r2SCAN+SOC run on ScPtGe in Pnma, no. 62, r2SCAN structure, axes b < a < c finished: Sharvin conductance per unit area through the (111) plane = 0.455 ×10¹⁵ S/m²
r2SCAN+rVV10 run on initially bare wurtzite ZnO(10-10), after adsorbing 0.7 HBr per nm², 1.34 nm² cell finished: ⟨q_Bader⟩, added H, CN_O = 1 = 0.59 e, average H-O distance for added H with 1 bonded O neighbors = 0.966 Å
optB88-vdW//rev-vdW-DF2 run on decomposition of surface-bound MoO2Br2 to surface-bound MoO2Br and Br on Mo(110) already carrying 5.3 Br adatoms per nm², 1.12 nm² cell (remark: the same calculation in rev-vdW-DF2 missed its lab check on clean surfaces' barriers; the barrier may be too high, as the path starts above the reactants' lowest state; the layer rearranges into a higher form than its reference, and a lower one may exist) finished: ETS relative to the gas-phase reactant = -3.06 eV, coverage-induced shift of the transition-state energy from its clean-surface value, both relative to the gas phase = 2.06 eV
PBE0-D3(BJ) run on gaseous WO2 finished: R(W-O), central atom-ligand = 1.678 Å, intrinsic atomic orbital charge on the central W = 1.04 e, Bader partial charge on the W centre = 1.71 e
PBE0-D3(BJ) run on the gas-phase reaction SbH2(OiPr) → SbH + iPrOH finished: magnitude of the imaginary frequency at the transition state = 1509 cm^-1, transition-state Sb-H bond length (bond being broken) = 1.815 Å, transition-state Sb-O bond length (bond being broken) = 2.166 Å, d(O-H) of the forming bond in the transition state = 1.356 Å
B3LYP-D4/C-PCM run on third intermediate in the aqueous cleavage of the Si-O bond of Si(OH)2F-OSiH3 (a cluster model of SiO2) by water (helped by H3PO4), 3 further explicit waters, etchant at 1 mol/L, associative path; at this point: adduct (remark: a structure keeps a stray imaginary mode) finished: Si-O bond distance (bond to the leaving group) = 1.931 Å
transition-state theory on CCSD(T)//PBE0-D3(BJ) run on gas-phase reaction Cd(OEt)2 → Cd(OH)(OEt) + C2H4 (remark: not checked against measurements) finished: lg(k∞/s⁻¹) at T = 200 °C = -13.2, lg(k∞/s⁻¹) at T = 300 °C = -8.4, lg(k∞/s⁻¹) at T = 400 °C = -5.1
r2SCAN meta-GGA run on Sr-doped monoclinic ZrO2 (P21/c) with Sr on 3.12% of cation sites and charge-compensating vacancies on 1.56% of O sites, clamped to the polar phase's (001) plane at -1% biaxial strain, in its own lowest orientation, one quasi-random Zr31SrO63 cell (remark: not checked against measurements) finished: εr^S (static, mean) = 19.7, out-of-plane static permittivity at fixed strain, long axis along the film normal and twofold axis in plane = 16.8, mean optical dielectric constant = 4.82, smallest principal component of the clamped static dielectric tensor = 16.4, middle eigenvalue of the static dielectric tensor at fixed strain = 21.2, greatest principal value of the static relative permittivity tensor at zero strain change = 21.5
harmonic transition-state theory on r2SCAN+rVV10//rev-vdW-DF2 run on the reaction SiBr2N(CH3)2* → SiBrN(CH3)2* + Br* on Si-terminated tetragonal MoSi2(112) (remark: the same calculation in rev-vdW-DF2 missed its lab check on barriers) finished: log10 of the rate constant of the forward reaction in s⁻¹ at 200 °C = 11.3, log10 of the rate constant of the forward reaction in s⁻¹ at 300 °C = 11.6, log10 of the rate constant of the forward reaction in s⁻¹ at 400 °C = 11.7, log10 of the reverse reaction rate per site in s⁻¹ at unit coverages and 300 °C = 9.0
ωB97M-V//ωB97X-D3(BJ) run on gaseous CuCp(PMe3), name: (cyclopentadienyl)(trimethylphosphine)copper (remark: not checked against measurements) finished: vertical ionization energy = 7.02 eV, AIE = 6.82 eV
ωB97M-V//r2SCAN+rVV10 run on SiOCH, modeled as methylated amorphous SiO2 with 2.8 Si-CH3 and 1.4 OH per nm², reaction O-H* + WF6 → O-WF5* + HF, 1.45 nm² cell (remark: not checked against measurements; one patch of a glass that a learned potential made; the slab may have a lower form) finished: energy change of reaction from isolated reactants to adsorbed products = -0.34 eV, ΔEr for non-interacting reactants going to non-interacting products = -0.22 eV, by-product desorption energy = 0.12 eV
ωB97M-V/SMD//B3LYP-D4 run on transition state 2 of the aqueous-phase SiF3-OSi(OH)F2 + HF reaction (Si–O scission, cluster model of SiO2), 3 further explicit waters, etchant at 1 mol/L, associative path; at this point: Si-O forms finished: WBI(Si–O_leaving) = 0.60, IAO charge on the central Si atom = 2.04 e, net atomic charge of the leaving O from IAO population analysis = -1.02 e, Wiberg bond order of the Si–O bond being formed = 0.07